| Formula | Symmetry | Case | lab value | Method | Remark | Result |
|---|---|---|---|---|---|---|
| PdPtSi2 | P21/m | 1 + 1 superlattice | - | DFT (PBEsol) | - | density 10.08 g/cm³; mean distance to the nearest neighbour 2.428 Å; lattice constant a 5.572 Å; lattice constant b 3.534 Å; lattice constant c 5.986 Å; β of the conventional cell 90.12 ° |
| Ta2Ti2Si3Ge | Pmm2 | 2 + 2 superlattice | - | DFT (PBE) | - | density of states within about 0.4 eV of the Fermi level 0.497 states/eV per atom |
| V6NiSi | Pm-3 | 1 + 1 superlattice | - | DFT (PBE) | doubtful | density of states within about 0.4 eV of the Fermi level 1.293 states/eV per atom; spin polarisation near the Fermi level 5.24 % |
| SnGeSe2 | Cm | - | - | HSE06 hybrid DFT | - | calculated band gap 0.39 eV |
| BSb | - | sheet, two layers, turned 180°, Sb over Sb | - | LDA+SOC | - | binding energy of the two layers 0.201 J/m² |
| GeS2 | Ibam | - | GeS2 (phase not stated): band gap 3.4 eV | HSE06@PBE | - | calculated band gap 2.99 eV |
| CaIn2 | Fd-3m | - | - | DFT (PBEsol) | - | calculated band gap 0.00 eV |
| Au | Fm-3m | - | - | WC | - | density of states within about 0.4 eV of the Fermi level 0.284 states/eV per atom |
| MoTeSe | R3m | - | - | DFT-LDA | - | mean electron mass 0.53 electron masses |
| PtSeTe | - | nanosheet, two layers, parallel, Te over Te | - | SCAN | doubtful | work function 5.23 eV |
| WSSe | - | nanosheet, two layers, turned 180°, Se over S | - | HSE06 hybrid DFT | doubtful | ionization potential 6.18 eV |
| NbOS | - | nanosheet, two layers, turned 180°, O over a hollow | - | r2SCAN meta-GGA | doubtful | work function 6.11 eV |
| Cd3ZnTeSSe2 | Pm | 3 + 3 superlattice | - | DFT (PBEsol) | doubtful: the cells may differ in a second way, such as a distortion that only some of them made, so their differences needn't come from the stated change | mean electron mass 0.07 electron masses |
| Zn4TeSeS2 | Cm | 1 + 1 superlattice | - | r2SCAN meta-GGA | - | energy of formation -0.79 eV per atom |
| Fe6NiPt | P4/mmm | 1 + 1 superlattice | - | EAM (force field) | doubtful: it relaxed to a cell whose proportions differ from the given one's by over 8% | bulk modulus 193 GPa |
| Cs2V2I3Br3 | P-6m2 | 1 + 1 superlattice | - | DFT (PBEsol) | - | calculated band gap 0.32 eV |
| SnS2 | - | nanosheet, two layers, turned 180°, S over S | - | DFT-LDA | - | ionization potential 6.79 eV |
| GeSi2 | I41/amd | - | - | DFT (PBE) | - | bulk modulus 80 GPa |
| HgZnSSe | P3m1 | - | - | r2SCAN meta-GGA | - | volume 24.4 Å³ per atom |
| AgCu3Ni2AlSn | Pmm2 | 1 + 1 superlattice | - | r2SCAN meta-GGA | - | energy of formation -0.06 eV per atom |
| TiWSeS | P3m1 | - | - | DFT (PBE) | - | density of states within about 0.4 eV of the Fermi level 0.716 states/eV per atom; shear modulus (Hill average) 87.26 GPa; Young's modulus (Hill average) 220.9 GPa; elastic constant C11 225.9 GPa; elastic constant C12 101.1 GPa; elastic constant C13 118.7 GPa |
| Sn2Si2CGe3 | Pmm2 | - | - | SCAN | - | volume 21.3 Å³ per atom |
| AlGaN2 | P-6m2 | 1 + 1 superlattice | - | PET-OMat-S (machine-learned potential) | - | volume 10.7 Å³ per atom |
| AlAs | P63mc | - | - | r2SCAN meta-GGA | - | density of states within about 0.4 eV of the Fermi level 0.405 states/eV per atom |